Simulation summary

hydroxylated wurtzite ZnO(0001), with 5.6 bridging OH per nm², C atom (bonded to 3 H and N; C-N 1.47 Å; one of 2 alike) of intact adsorbed HfCp(NMe2)3, coverage 0.92 per nm²
functional: r2SCAN+rVV10
remark: the slab has an unscreened polarization field; partly dissociated, with a bond stretched by over 18%; a bond of the surface opens
shortest C–H bond length: 1.09 Å
longest C–H bond length: 1.11 Å
perpendicular height above the outermost heavy atom of the adsorbate-free substrate: 1.4 Å

bare Si0.5Ge0.5(100) in the p(2×2) buckled-dimer reconstruction, C atom (bonded to 3 H and N; one of 8 alike) of intact adsorbed Hf(NMe2)4, areal coverage of 0.82 per square nanometer
functional: r2SCAN+rVV10
remark: one random arrangement of the alloy; a bond of the surface opens
shortest C–H bond length: 1.09 Å
longest C–H bond length: 1.10 Å
C-N bond distance: 1.46 Å
perpendicular height above the outermost heavy atom of the adsorbate-free substrate: 4.4 Å

bare monoclinic HfO2(001), C atom (bonded to 3 H and Ga, and to Hf of the surface) of intact adsorbed GaMe3, coverage 0.95 per nm²
functional: r2SCAN+rVV10
remark: the surface is metastable, as it has a lower form
shortest C–H bond length: 1.09 Å
longest C–H bond length: 1.11 Å
C-Ga bond distance: 2.12 Å
length of the C-Hf bond to the substrate: 2.50 Å
perpendicular height above the outermost heavy atom of the adsorbate-free substrate: 1.3 Å

bare Ru(0001) surface, C atom (bonded to 3 H and Pt; one of 3 alike) of intact adsorbed Pt(MeCp)Me3, areal coverage of 0.99 per square nanometer
functional: r2SCAN+rVV10
remark: partly dissociated, with a bond stretched by over 18%; at best metastable, as a reacted form is lower
shortest C–H bond length: 1.09 Å
longest C–H bond length: 1.10 Å
C-Pt bond distance: 2.12 Å
perpendicular height above the outermost heavy atom of the adsorbate-free substrate: 2.7 Å

clean β-Si3N4(0001) surface, C atom (bonded to 3 H and N; C-N 1.50 Å) of intact adsorbed Sn(NMe2)4, areal coverage of 0.67 per square nanometer
functional: r2SCAN+rVV10
remark: the surface is metastable, as it has a lower form
shortest C–H bond length: 1.08 Å
longest C–H bond length: 1.09 Å
perpendicular height above the outermost heavy atom of the adsorbate-free substrate: 1.7 Å

bare Co(0001) surface, C atom (bonded to 2 H and C, and to 2 Co of the surface; one of 2 alike) of intact adsorbed C2H4, areal coverage of 1.19 per square nanometer
functional: r2SCAN+rVV10
shortest C–H bond length: 1.09 Å
longest C–H bond length: 1.12 Å
r(C-C): 1.46 Å
minimum C–Co bond distance to the substrate: 2.06 Å
max. C-Co bond length (adsorbate-substrate): 2.25 Å
perpendicular height above the outermost heavy atom of the adsorbate-free substrate: 1.8 Å

bare Mo(110) surface, C atom (bonded to 2 H, N and C) of intact adsorbed (3-aminopropyl)triethoxysilane, areal coverage of 0.65 per square nanometer
functional: r2SCAN+rVV10
shortest C–H bond length: 1.09 Å
longest C–H bond length: 1.11 Å
C-N bond distance: 1.48 Å
r(C-C): 1.52 Å
perpendicular height above the outermost heavy atom of the adsorbate-free substrate: 3.0 Å

TiN(100) (clean surface), C atom (bonded to 2 H, and to N and Ti of the surface) of intact adsorbed CH2, areal coverage of 0.86 per square nanometer
functional: r2SCAN+rVV10
shortest C–H bond length: 1.10 Å
longest C–H bond length: 1.11 Å
length of the C-N bond to the substrate: 1.46 Å
length of the C-Ti bond to the substrate: 2.16 Å
perpendicular height above the outermost heavy atom of the adsorbate-free substrate: 1.4 Å

hydroxylated (001) face of monoclinic-phase ZrO2 bearing 7.5 bridging OH groups per square nanometer, C atom (in C4H10Al; bonded to 3 H and C; one of 2 alike) of the adsorbed product of the step O-H* + AlEt3 → O-AlEt2* + C2H6, areal coverage of 0.93 per square nanometer
functional: r2SCAN+rVV10
remark: the product may have lower forms
shortest C–H bond length: 1.09 Å
longest C–H bond length: 1.10 Å
r(C-C): 1.54 Å
perpendicular height above the outermost heavy atom of the adsorbate-free substrate: 2.7 Å